DFT results

1. Cs2Ni3Sn5(0001) surface (R-3m), NSP calculation: PBE vacuum work function 1.83 eV
2. PdPtCu (P-3m1): r2SCAN calculated band gap E_g 0.00 eV
3. Sr3WN4 (Pbca): r2SCAN formation energy from the elements -1.18 eV atom⁻¹
4. FrGaF4 (P4/nmm): r2SCAN formation energy from the elements -2.99 eV atom⁻¹
5. TaC (B1) at C richness 0.2: PBE (five facets) percentage of {100} facets 98.4 %, average work function 3.63 eV, mean surface stress τ 4.44 N/m
6. Ni4As3Te2(0001) surface (R3m): learned potential, on a structure that it relaxed and DFT didn't ΔE_ads of OH (ML potential for both geometry optimisation and energy) 1.42 eV
7. MgMo2CN2 (P63/mmc): r2SCAN net magnetic moment μ 0.00 Bohr magnetons per atom
8. Cu3TaTe2Se2 (Cmm2): r²SCAN+D4 cell volume per atom 24.1 A^3/atom
9. VGa2 (I41/amd): r2SCAN largest atom-resolved magnetic moment 1.36 μB, magnetization 0.00 T, Fermi-level spin polarization magnitude 0.0 %, E(lowest non-FM order) − E(FM) -22 meV per magnetic atom
10. BaAu (P-6m2): PBE formation energy from the elements -0.62 eV atom⁻¹
11. LiMg3 (P63/mmc): r2SCAN net magnetic moment μ 0.00 Bohr magnetons per atom
12. half-Heusler YNiBi (F-43m): r²SCAN+rVV10 net magnetic moment μ 0.00 Bohr magnetons per atom
13. NdNiIn (P-62m): r2SCAN cell volume per atom 21.4 A^3/atom
14. KNi2Ge2 (I4/mmm): r²SCAN+rVV10 net magnetic moment μ 0.00 Bohr magnetons per atom
15. Ac3IrIn (Pm-3m): r²SCAN+rVV10 net magnetic moment μ 0.00 Bohr magnetons per atom
16. HfSn2S6 (P-3m1): r²SCAN+rVV10 net magnetic moment μ 0.00 Bohr magnetons per atom
17. Co2GaGe2 (P-3m1): the learned potential PET-OMATPES, at its own relaxed structure and not DFT's MLIP-relaxed volume 13.37 A^3/atom, formation energy ΔE_f with structures relaxed and evaluated by a machine-learned interatomic potential -0.091 eV atom⁻¹, MLIP energy above competing phases (MLIP-relaxed structures) 44 meV per atom
18. Pb2NiF6 (I4/mmm): r²SCAN+U calculated band gap E_g 4.32 eV
19. Cu8Sn2S9 (P1), element: Cu, temperature: 600, vacancies: 0: PET-MAD, by classical dynamics log10 of the Cu tracer diffusivity (or its upper bound) at 600 K in the defect-free crystal from universal MLIP molecular dynamics -5.80 cm²/s, Arrhenius activation energy of Cu diffusivity in the defect-free lattice from MD with a universal interatomic potential 0.19 eV
20. Zr3O2N2F2 (P-3m1): r2SCAN net magnetic moment μ 0.00 Bohr magnetons per atom
21. half-Heusler HfPtSn: r2SCAN density 12.80 g/cm³, decomposition energy (negative if stable) -231 meV per atom, cohesive energy (E_coh) 6.19 eV atom⁻¹
22. Li2IrGa (F-43m): PBE net magnetic moment μ 0.00 Bohr magnetons per atom
23. RePt (Pmma): PBE net magnetic moment μ 0.00 Bohr magnetons per atom
24. Cs3NaW2O8 (Pmn21): r2SCAN density 5.18 g/cm³, decomposition energy (negative if stable) 21 meV per atom, cohesive energy (E_coh) 5.33 eV atom⁻¹
25. GaAs grown at 600 °C (anion share 0.5) with Be at a doping level of 10^18.1 cm⁻³: r²SCAN (remark: an upper limit) log10(compensating charge concentration [cm^-3]) 12
26. Gd2Co3P4 (P-4m2): r2SCAN cell volume per atom 15.1 A^3/atom
27. Os4B5 (P63/mmc), interstitial H: r2SCAN binding energy of a single interstitial H atom -1.68 eV, relaxation volume of one H interstitial 2.9 Å³
28. KSi2(NH)(NH2)N2 (P21), (001) surface: r²SCAN+rVV10 surface energy σ 0.30 J m-2
29. +1%-strained (111)-oriented diamond with a mixed 2:1 fluorine/hydrogen termination: r²SCAN E_vac − E_VBM 6.66 eV, E_ea 2.35 eV
30. Pd2B (Pnnm): r²SCAN+rVV10 formation energy from the elements -0.27 eV atom⁻¹
31. LiTcO2F4 (P-421m): r²SCAN+rVV10 density 3.80 g/cm³, decomposition energy (negative if stable) -30 meV per atom, cohesive energy (E_coh) 4.46 eV atom⁻¹
32. EuAlGeH (P3m1): r2SCAN (remark: the magnetic order is undecided) net magnetic moment μ 1.75 Bohr magnetons per atom